formula	symmetry	case	functional	volume [Å³ per atom]
LaLuV2O8	#13	2 + 2 superlattice	PET-MAD-S 1.6 (machine-learned potential)	13.9